| crystal | symmetry | case | theory | remark | conduction band minimum below the vacuum level [eV] | measured |
|---|---|---|---|---|---|---|
| Ga4Te2SeS | Cm | sheet, 1 layer | HSE06@PBE | doubtful | 3.8 | - |
| Bi1 Ge1 Sb1 Te4 | R3m, #160 | 2D form, 2L | rev-vdW-DF2 | doubtful | 4.4 | - |
| Si3C2Ge | C2221 | (110) surface, 9.1 Å film | GGA-PBEsol | - | 4.3 | - |
| BN | P-6m2 | sheet, 3 layers | r2SCAN+rVV10 | - | 1.0 | BN (cubic, F-43m): electron affinity = -0.3 eV |
| Cd2 Hg1 S2 Se1 | P3m1, #156 | (112̄0) face, thickness t = 6.4 Å | HSE06@PBE | - | 4.2 | - |
| LaCoSi | P4/nmm | (100) surface, 4.1 Å film | vdW-DF-C09 | - | 2.8 | - |
| Ge1 Sb2 Se1 Te3 | - | 2D form | GGA-PBE | doubtful | 3.8 | - |
| Ge1 Mg1 O2 | Pnma, #62 | (001) face, thickness t = 15.1 Å | r²SCAN | - | 3.6 | - |
| wurtzite InAs | - | (101̄0) face, thickness t = 3.7 Å | GGA-PBE | - | 3.5 | InAs (zincblende, F-43m): electron affinity = 4.9 eV (298 K) |
| Ga1 In2 Sb3 | I4̄m2, #119 | (100) face, thickness t = 4.6 Å | HSE | - | 3.8 | - |
| brucite MgH₂O₂ | P3̄m1, #164 | 2D form, 3L | optB86b-vdW | - | 1.6 | - |
| B4 N3 P1 | R3̄m, #166 | 2D form, 1-layer slab | LDA | doubtful | 3.1 | - |
| Ge5 Si1 | P3m1, #156 | (112̄0) face, 4.0 Å thick hydrogen-passivated film | GGA-PBE | - | 3.1 | - |
| Cd1 Te1 | - | thin film exposing the (110) face, roughly 9 Å in thickness, outermost Te sites occupied by Se | GGA-PBEsol | - | 4.5 | - |
| ordered Cs₀.₅Rb₀.₅Cl | P4/mmm, #123 | (110) face, thickness t = 13.5 Å | GGA-PBEsol | - | 1.2 | - |
| Bi1 S3 Sb1 | C2/m, #12 | 2D form, 1-layer slab | LDA | - | 5.4 | - |